rhombohedral Sr2SnI6 in R-3m, No. 166 | HSE06+D3(BJ) | calculated width of the largest electronic gap close to E_F: 2.448 eV | calculated E_LUMO − E_HOMO: 2.448 eV
rhombohedral BaZrP2 (11-20) surface in R-3m, No. 166, 3.9 Å slab | PBEsol | EA: 2.86 eV
VW2GeSi5 in Fmm2 | PET-MAD-S 1.6 (machine-learned potential) (remark: without LO-TO splitting) | highest Γ-point phonon frequency: 435 cm^-1
hexagonal Au3Ag2In (11-20) surface in P-6m2, No. 187, 5.9 Å slab | HSE06 (remark: doubtful: the cells may differ in a second way, such as a distortion that only some of them made, so their differences needn't come from the stated change) | WF: 4.52 eV
B19 MoRh (001) surface in Pmma, No. 51, 9.6 Å slab | optB88-vdW (remark: doubtful: it includes the strain energy of another functional's geometry) | E_surf: 2.42 J/m2
C15 TaV2, platinum substitutional on vanadium, 1 out of 16 | BEEF-vdW | N(E) within ~0.4 eV of E_F: 0.812 states/eV per atom
tetragonal CaMg6ZnO8 in P4/mmm, No. 123, neutral vacant magnesium site (site 3 of 3), 32-atom host supercell | r2SCAN | average outward displacement of the defect's nearest neighbors: 0.149 Å | maximum change in position of a host atom: 0.279 Å
rhombohedral HfTaVC2 in R3m, No. 160, silicon substitutional on carbon (next to 3 Ta and 3 V), 1 out of 14 | optB88-vdW | N(E) within ~0.4 eV of E_F: 0.495 states/eV per atom
GdCd2 in P6/mmm, (11-20) surface, 4.9 Å film | LDA+U+SOC | magnetic moment: 2.56 μB/atom
rhombohedral GeSi11C2 in R3m, No. 160, phosphorus substitutional on carbon (site 1 of 2), 1 out of 6 | r2SCAN | cell length a: 3.689 Å | lattice parameter c: 63.41 Å | average nearest-neighbor distance at the doped site: 2.244 Å | ΔV/V (per-atom volumes): 1.998 %
monoclinic Hf6ZrC3N4 in C2/m, No. 12, neutral carbon self-interstitial, 42 atoms per supercell, pure elements as reference | PBEsol | energy of formation: 4.57 eV
rhombohedral Mg4Ag3Ge in R-3m, No. 166 | HSE06 (remark: doubtful: it includes the strain energy of another functional's geometry) | E_f: -0.18 eV atom⁻¹
Ti2CAs in R-3m, V substituting for Ti, 1 in 14 | PBEsol+DMFT | largest paramagnetic-state d-shell local moment at long times: 0.245 Bohr magnetons | largest instantaneous d-electron local moment: 1.826 Bohr magnetons
monoclinic ZrAl3 in C2/m, No. 12, neutral hydrogen interstitial, 32-atom host supercell | PBEsol (remark: doubtful: it relaxed to a cell whose proportions differ from the given one's by over 8%) | N(E) within ~0.4 eV of E_F: 0.263 states/eV per atom
ScAu5 in P-62m | HISS | calculated energy gap: 0.00 eV
hexagonal Hf4C2SbAs (11-20) surface in P-6m2, No. 187, 8.4 Å slab | r2SCAN | E_surf: 1.95 J/m2
orthorhombic PtAu4Ag in Cmc21, No. 36, neutral silver on the platinum site, 36 atoms per supercell, pure elements as reference | r²SCAN+SOC (remark: doubtful: it includes the strain energy of another functional's geometry) | energy of formation: -0.25 eV
trigonal Pb2CdSTe2 in P-3m1, No. 164 | PBEsol | cell volume per atom: 28.5 A^3/atom
orthorhombic Ca3In3Sn2 (001) surface in Cmcm, No. 63, 16.3 Å slab | HISS | WF: 3.94 eV
trigonal Ta10Ga6N in P-31m, No. 162 | r2SCAN | cell length a: 7.678 Å | lattice parameter c: 5.232 Å
monoclinic Zr2AlSi2 in C2/c, No. 15 | r2SCAN | cell volume per atom: 17.0 A^3/atom
tetragonal BaCa2Mg in P4mm, No. 99 | PET-OMat-S (machine-learned potential) | lowest zone-centre optic mode frequency (negative when imaginary): 69.38 cm^-1
hexagonal Mg14MnGa in P-6m2, No. 187 | LDA | N(E) within ~0.4 eV of E_F: 0.478 states/eV per atom | spin polarization around the Fermi energy: -25.09 % | maximum spin magnetic moment on a single atom: 3.501 Bohr magnetons
orthorhombic Ni5Ge (010) surface in Cmmm, No. 65, 10.4 Å slab | r2SCAN | magnetic moment: 0.31 μB/atom